First-principles data

With PBEsol on HSE06 geometries, we obtain for a Sr substitutional on Hf adjacent to an O monovacancy in HfZrO4 (hafnium zirconate) (Pc, No. 7) (polar orthorhombic phase, Hf and Zr in alternate (001) planes, charge -1, spin 1/2, on the O site with 2 Hf and 1 Zr at a mean 2.11 Å, about C1 symmetry, nucleus: Sr with 7 O at 2.33 to 2.89 Å, part of the defect, 3.67 Å from the atom with the most spin) (remark: the sign means little, as η is near 1) a quadrupole coupling eQVzz/h of ⁸⁷Sr of 66.6 MHz.
With PBEsol on HSE06 geometries, we obtain for a Nb substitutional on Hf adjacent to a Sr substitutional on Hf in baddeleyite-type hafnium dioxide (charge 0, spin 1/2, about C1 symmetry, nucleus: Sr with 7 O at 2.33 to 2.47 Å, part of the defect, 2.37 Å from the atom with the most spin) (remark: this charge is never the stable one; the sign means little, as η is near 1) a quadrupole coupling eQVzz/h of ⁸⁷Sr of 64.8 MHz.
With HSE06, we obtain for an Al substitutional on Ti adjacent to a F substitutional on O in tetragonal strontium titanium oxide (charge +1, spin 1/2, on the O site with 4 Sr and 2 Ti at a mean 2.49 Å, about C1 symmetry, nucleus: Sr with 11 O at 2.68 to 2.82 Å and 1 F at 2.94 Å, 2.72 Å from the atom with the most spin) (remark: some of the distortion may be the host's own; the sign means little, as η is near 1) a quadrupole coupling eQVzz/h of ⁸⁷Sr of 13.3 MHz and a field-gradient asymmetry η of 0.99.
Calculations on a Sr substitutional on Zr adjacent to an O monovacancy in monoclinic zirconium oxide (charge +1, spin 1/2, on the O site with 3 Zr at a mean 2.09 Å, about C1 symmetry, nucleus: Sr with 7 O at 2.29 to 3.01 Å, part of the defect, 4.24 Å from the atom with the most spin) with HSE06 (remark: this charge is never the stable one) yield a quadrupole coupling eQVzz/h of ⁸⁷Sr of 116 MHz, a field-gradient asymmetry η of 0.51, a net spin on the atom (in its Voronoi cell) of 0.004 electrons, a net s spin on the atom (in its PAW sphere) of 0.001 electrons, a net p spin on the atom (in its PAW sphere) of 0.003 electrons and a net d spin on the atom (in its PAW sphere) of 0.002 electrons.